Calculated properties

Formula; Symmetry; Case; lab value; Functional; Remark; Result
Hf5Al2C3; R-3m; substitutional B impurity at the C site (B_C) (site 1 of 2), doped with 11.1% boron; -; DFT (PBE); -; "lattice parameter a 3.294 Å; c 51.25 Å; average of the 6 shortest interatomic distances from the doping site 2.331 Å; change in average atomic volume 0.892 %"
Pt2CuAl6; P-3m1; neutral Al vacancy (next to 6 Al and 4 Pt), 36-atom cell, from the pure elements; -; PET-OMat-S (machine-learned potential); -; formation enthalpy 2.26 eV
sudburyite (palladium antimonide); P6_3/mmc; (10-10) face, 10.5 Å thick; -; revPBE; doubtful: it includes the strain energy of another functional's geometry; surface energy γ 0.65 J m⁻²
TiTaSi2; P-6m2; -; -; PET-OMAD-S (machine-learned potential); -; "G_H 72.48 GPa; aggregate Young's modulus Y (VRH) 189.2 GPa; elastic modulus C11 203.7 GPa; elastic modulus C12 152.4 GPa; elastic modulus C13 94.13 GPa; elastic modulus C33 385.9 GPa"
HfNi3; P6_3/mmc; (0001) face, 10.7 Å thick; -; DFT (PBE); -; work function 4.71 eV
KFe2S3; Cmcm; neutral S monovacancy (V_S) (4-fold site), 24-site supercell; -; DFT (PBEsol); doubtful; "average outward breathing displacement of the defect's nearest neighbours -0.022 Å; maximum host-atom displacement 0.367 Å"
baddeleyite-type hafnium oxide; -; (001) face, 5.2 Å thick; -; PW91; -; ionization energy 6.99 eV
NiAs-type NiBi; P63/mmc; (10-10) surface, 14.2 Å film; -; DFT (PBEsol); -; work function 4.22 eV
Ge2SSe; -; neutral Ge vacancy (next to 2 S and 1 Se) in a sheet, 36-atom cell, from the pure elements; -; PET-OMat-S (machine-learned potential); doubtful: it relaxed to a cell whose proportions differ from the given one's by over 8%; formation enthalpy 0.86 eV
half-Heusler MgCuBi; F-43m; (110) face, 11.2 Å thick; -; optB88-vdW; doubtful: it includes the strain energy of another functional's geometry; surface energy γ 0.68 J m⁻²
Ta8BC3; P422; -; -; DFT (PBEsol); -; B_0 282 GPa
HgZn4Se4Te; Imm2; -; -; Stillinger-Weber (force field); -; V/N 25.0 Å^3/atom
SnGe2SeTe2; P3m1; neutral Se-on-Ge antisite defect (Se_Ge) (next to 6 Te), 24-atom simulation cell, with respect to the elemental phases; -; MACE-MPA-0 (machine-learned potential); -; formation enthalpy 1.00 eV
Fe2Co6NiSi3; P-3m1; -; -; DFT (PBEsol); -; "electronic density of states near the Fermi level (within about 0.4 eV) 0.862 states/eV per atom; spin polarization near the Fermi level -44.29 %; highest spin magnetic moment among all atomic sites 2.733 μ_B"
zinc-blende GaAs; F-43m; -; longitudinal speed of sound = 5.24 km/s, transverse speed of sound = 3.35 km/s (300 K), Debye temperature = 344 K (0 K); GFN1-xTB (tight binding); -; "longitudinal wave speed c_L in a polycrystal 4.196 km/s; polycrystalline transverse sound velocity 2.170 km/s; Debye characteristic temperature from elastic data 250.2 K"
Ga3NAs2; Imm2; (100) face, 3.7 Å thick; -; r2SCAN+D4; -; E_vac − E_CBM 3.45 eV
nickeline (nickel arsenide); P6_3/mmc; (11-20) face, 5.5 Å thick; -; revPBE+SOC; doubtful: it includes the strain energy of another functional's geometry; surface energy γ 0.86 J m⁻²
hcp lutetium; -; (0001) face, 21.9 Å thick; -; DFT (PBE); -; surface energy γ 1.17 J m⁻²
MgZnBi4O12; Pm; -; -; MACE-MPA-0 (machine-learned potential); -; B_0 81 GPa
Fe2CoPt; Pmm2; -; -; DFT (PBE); -; "lattice parameter a 2.792 Å; cell length b 5.699 Å; c 9.614 Å"
PbCd2S3; Imm2; (100) face, 4.2 Å thick; -; DFT (PBE); doubtful: it includes the strain energy of another functional's geometry; surface energy γ 0.20 J m⁻²
Au3AgIn; P3m1; (11-20) face, 6.9 Å thick; -; DFT (PBE); -; "average nearest-neighbor distance 2.778 Å; slab thickness between the outermost nuclei 5.019 Å; shortest interatomic distance 2.740 Å"
Mo3ReS8; Pmm2; -; -; rev-vdW-DF2; doubtful: the average over energy may be far from the value at the Fermi level itself, and can even change the other way; electronic density of states near the Fermi level (within about 0.4 eV) 0.260 states/eV per atom
GaAlAs2; R3m; substitutional Mg impurity at the Al site (Mg_Al) (site 2 of 2), 1 of 8 replaced; -; vdW-DF-cx; doubtful: it includes the strain energy of another functional's geometry; substitution energy 0.80 eV
FeSi-type chromium monosilicide; -; (001) face, 6.8 Å thick; CrSi (P213): work function = 3.47 eV (298 K); DFT (PBEsol); doubtful; work function 4.46 eV
rutile-type silica; -; (100) face, 10.5 Å thick; SiO2 (phase not stated): mean surface energy = 0.287 J/m²; DFT (PBEsol); -; surface energy γ 1.34 J m⁻²
LiAgF2; R-3m; -; -; DFT (PBEsol); -; calculated direct band gap 3.102 eV
body-centered cubic lithium; -; -; a = 3.509 Å (bcc, 293 K), density = 0.534 g/cm³ (at STP); DFT (PBE); -; "lattice parameter a 3.438 Å; D_calc 0.567 g/cc; average nearest-neighbor distance 2.977 Å; shortest interatomic distance 2.977 Å"
WMoS4; Pmma; 2D sheet, number of layers: 1; -; rVV10; doubtful: it includes the strain energy of another functional's geometry; E_form -0.84 eV/atom
Na3SbSe2S2; Fmm2; -; -; DFT (r2SCAN); -; V/N 25.1 Å^3/atom
Al3As2Sb; Imm2; (010) face, 18.8 Å thick; -; PBE+D3(BJ); doubtful: it includes the strain energy of another functional's geometry; surface energy γ 0.94 J m⁻²
Pd8PI; P-4; As substituting for P, 1 in 4; -; PET-OMat-S (machine-learned potential); -; substitution energy 0.79 eV